Within r2SCAN-L, PbH3Br (space group Cmc2_1, orthorhombic) (external pressure of 2.5 GPa) (remark: doubtful) is found to have a hole conductivity effective mass (directional harmonic mean) of 0.949 mₑ.